Computed values

## FeB-type TiSi
PBEsol results
density of states within about 0.4 eV of the Fermi level: 0.402 states/eV per atom

## ordered PtS₀.₄Se₁.₆ in No. 164, substitutional Bi on the Se site (site 2 of 4), sublattice concentration 1/32
GFN1-xTB (tight binding) results
density of states within about 0.4 eV of the Fermi level: 0.341 states/eV per atom

## ordered Zr₀.₅Ti₀.₅N in No. 187, substitutional Ta on the Zr site, 25% Ta doping
PBEsol results
density of states within about 0.4 eV of the Fermi level: 0.354 states/eV per atom

## A15 Nb3Al in Pm-3n, Zn substituting for Al, 12.5% Zn
PBEsol results
density of states within about 0.4 eV of the Fermi level: 1.261 states/eV per atom

## ordered In₀.₈Ga₀.₂Te in No. 166
LDA (VWN) results
density of states within about 0.4 eV of the Fermi level: 0.458 states/eV per atom

## GaMoMg₁₄ in No. 38, neutral H at an interstitial site, 32-atom host supercell
PBEsol results
density of states within about 0.4 eV of the Fermi level: 0.512 states/eV per atom

## AgIrSi₂ in No. 31
LDA results
density of states within about 0.4 eV of the Fermi level: 0.348 states/eV per atom

## CoRh in No. 187, substitutional Ru on the Co site, sublattice concentration 1/18
r2SCAN results
density of states within about 0.4 eV of the Fermi level: 0.877 states/eV per atom
spin polarisation near the Fermi level: -31.67 %
net spin moment of the cell: 45.82 μB
largest spin moment on one atom: 2.193 μB

## Si2CGe in Pmm2
PBE results
density of states within about 0.4 eV of the Fermi level: 0.119 states/eV per atom

## VNbTa₂Se₁₆ in No. 97
r2SCAN results
density of states within about 0.4 eV of the Fermi level: 0.192 states/eV per atom
spin polarisation near the Fermi level: 18.00 %
largest spin moment on one atom: 1.189 μB

## Zn₂CaSb₂ in No. 164, substitutional Bi on the Ca site, sublattice concentration 1/6
PBE results
density of states within about 0.4 eV of the Fermi level: 0.156 states/eV per atom

## Hf4Co7Ge6 in Im-3m, Zr substituting for Hf, 25% Zr
PBEsol results
density of states within about 0.4 eV of the Fermi level: 0.492 states/eV per atom